Calculated properties

crystal & space group & case & method & remark & result & lab value \\
\hline
HfN & P63/mmc & on the lattice of NbN & r2SCAN meta-GGA & without LO-TO splitting & highest-frequency Γ mode without LO–TO splitting 645 cm-1 & - \\
AlB$_2$N$_2$P & #119 & (001) biaxial strain, ε = +2.4% & GGA-PBE & - & harmonic mean of the directional hole effective masses 0.421 m0; E$_{strained}$ − E$_{unstrained}$ 12.77 meV atom⁻¹; average of the two in-plane principal stresses (tension taken as positive) 8.932 GPa & - \\
HfMoN$_2$ & #187 & - & PET-OMAD-S (machine-learned potential) & - & compression modulus 285 GPa & - \\
MgBe$_2$N$_2$ & #164 & - & GW (G₀W₀@PBEsol) & - & theoretical band gap E$_g$ 5.64 eV & - \\
MgCdTe2 & P-4m2 & - & GGA-PBEsol & - & a 4.570 Å; c-axis lattice parameter 6.429 Å; D$_{calc}$ 4.846 g/cm^3; average nearest-neighbor distance 2.789 Å & - \\
HfZr2C3 & I4/mmm & on the lattice of HfTa2C3 & DFT-LDA & - & D(E) averaged from about 0.2 eV below to about 0.2 eV above E$_F$ 0.126 states/eV per atom & - \\
Os & #194 & external pressure of 3 GPa & GGA-PBEsol & - & resistivity ρ at 300 K 6.7 micro-ohm cm & Os (hcp, P63/mmc) at ambient pressure: resistivity 9.09 μΩ cm (295 K) \\
AuAg$_2$In & #156 & - & RPBE & - & theoretical band gap E$_g$ 0.00 eV & - \\
B3 BeSe & - & - & GW (G₀W₀@PBE) & - & theoretical lowest direct bandgap 5.724 eV & smallest direct gap 5.5 eV (zincblende, direct gap at zone centre) \\
GeSi$_3$ & #156 & -0.5% uniaxial deformation along [0001] & r2SCAN meta-GGA & - & mean atomic volume 20.6 A^3/atom & - \\
WTa$_2$Pt & #123 & - & PET-OMat-S (machine-learned potential) & - & polycrystalline shear modulus in the Voigt-Reuss-Hill approximation 77.93 GPa; modulus of elasticity (Hill average) 210.6 GPa; elastic stiffness constant C$_{11}$ 338.9 GPa; elastic stiffness constant C$_{12}$ 154.6 GPa; elastic stiffness constant C$_{13}$ 207.0 GPa; elastic stiffness constant C$_{33}$ 308.5 GPa & - \\
rhombohedral LaAlO$_3$ & #167 & external pressure of 9 GPa & HSE06@PBE & - & theoretical band gap E$_g$ 5.58 eV & LaAlO3 (perovskite, R-3c) at ambient pressure: band gap 5.6 eV \\